Computed values

compound, space group, system, functional, remark, result
gas-phase dissociative electron attachment e⁻ + IrCp(CO)2 → Ir(CO)2⁻ + Cp, -, -, B2GP-PLYP-D3(BJ)//ωB97X-D3(BJ), not checked against measurements, 0 K thermochemical limit for the reaction 2.02 eV
supported Al_6 cluster on a graphene sheet, -, "most stable configuration found, no reaction with the surface", rev-vdW-DF2, the same calculation in r2SCAN+rVV10 missed its lab check; the program warned about an electronic state, "energy gain per atom on clustering of isolated adatoms (positive if clustering is favourable) 0.88 eV; E_f/atom, referenced to the bulk metal 1.37 eV; binding energy per atom relative to free atoms (positive = bound) 1.98 eV; E_frag (4 + 2 atoms, fragments adsorbed) 3.12 eV; E_frag (3 + 3 atoms, fragments adsorbed) 3.45 eV"
"bare CoSi2(111), ending in a Si-Co-Si trilayer", -, "B atom (in B2H5; bonded to 4 H and B) of reacted B2H6 (split into B2H5 (on Co and Si) and H (on Co)), coverage 0.91 per nm²", RPBE ΔSCF on r2SCAN+rVV10 geometries, "its lab check passed, but had no case like this; other products may be lower", BE(B 1s) relative to the Fermi edge with single-line experimental calibration 189.75 eV
tetragonal iridium oxide, P4_2/mnm, "vacancy-mediated Ir self-diffusion, self-diffusion, X-rich limits taken at the pure elements or where vacancies form spontaneously, without other compounds of the system", r2SCAN, this method missed its lab check; a lower path may be missing; diffusion in real samples may be far faster, activation energy for diffusion including vacancy formation in the iridium-rich limit 8.78 eV; activation energy for diffusion including vacancy formation in the oxygen-rich limit 5.92 eV
P21/c monoclinic HfO2 with 3.12% Y and 3.12% Sc cation-site substitution and 1.56% compensating O-site vacancies, -, "fully relaxed Hf30YScO63 supercell, one special quasi-random structure", r2SCAN+rVV10, not checked against measurements, "bulk modulus (Voigt–Reuss–Hill average) 189 GPa; Hill shear modulus, GH 101 GPa"
bare Co(0001) surface, -, "ordered monolayer of the phosphonic acid C4H11O3P (R-PO(OH)2 → RPO3* + H2, R = butyl), molecular coverage 4.76 nm⁻², 1 per periodic cell", optB88-vdW on rev-vdW-DF2 geometries, not checked against measurements; noisy by about 0.05 eV, bare-substrate work function 5.24 eV
monoclinic HfO2(001) slab contacted on both sides by TiN(111), -, Hf atom (bonded to 3 O at 1.99 to 2.12 Å and 2 Ti at 2.87 to 3.12 Å; 2.5 Å into the monoclinic HfO2(001) from the electrode's outer plane) in a stack, r2SCAN ΔSCF, atoms' shifts narrowly missed their lab check; one small model of the interface; the oxide's binding energies are probably too high, "Hf 4f core-level shift relative to the free HfF4 molecule (solid BE from EF, molecular BE from E_vac) -9.52 eV"
amorphous In-Ga oxide (In:Ga = 3:1), -, "O atom (bonded to 1 In and 2 Ga at 1.81 to 2.14 Å), defect-free, quenched sample 3", LAK on r2SCAN geometries, such values missed their lab check; a learned potential made the glass, C_Q (e²qQ/h) of ¹⁷O 3.77 MHz
ligand dissociation step Al(CH3CH(CH3)O)I_ads → AlI_ads + CH3CH(CH3)O_ads on the Al-terminated Al3Ti(110) slab, -, -, harmonic transition-state theory on r2SCAN+rVV10//rev-vdW-DF2, the same calculation in rev-vdW-DF2 missed its lab check on barriers; the saddle has no imaginary mode on a rigid slab, "log10 of the rate constant of the forward reaction in s⁻¹ at 200 °C 3.4; log10 of the rate constant of the forward reaction in s⁻¹ at 300 °C 5.0; log10 of the rate constant of the forward reaction in s⁻¹ at 400 °C 6.1; log10 of the reverse rate coefficient in s⁻¹ per surface site at 300 °C, for unit coverages of the reacting species 9.5"
RuAl, Pm-3m, "free-standing 0.95 nm diameter [100] nanowire, 16 atoms per repeat, as Al8Ru8", r2SCAN, -, fractional coordination loss 1 − ⟨Z⟩/Z_bulk of the ideal cut (neighbors within 3.1 Å) 27 %; fraction of atoms with CN < CN_bulk in the ideal bulk-truncated structure 75 %
hexagonal gallium nitride, P6_3mc, "Ti_Ga at an a-type edge threading dislocation, Burgers vector 1/3⟨11-20⟩, line along [0001], glide plane (1-100), core structure: 5/7 ring, one defect per 10.4 Å of line", r2SCAN, not checked against measurements, (0/-1) transition level above the bulk valence band maximum for the defect at the dislocation core 1.78 eV
"the first intermediate in the aqueous cleavage of the Si-H bond of SiH-H on an edge of a ten-atom cage cut from silicon and capped with H, as on a (100) face (a cluster model of silicon) by OH⁻", -, "3 further explicit waters, etchant at 1 mol/L, associative path; at this point: adduct", B3LYP-D4/C-PCM, -, Si-H bond distance (bond to the leaving group) 1.484 Å; new Si–O bond length 1.767 Å; angle between the newly formed bond and the leaving-group bond 100 °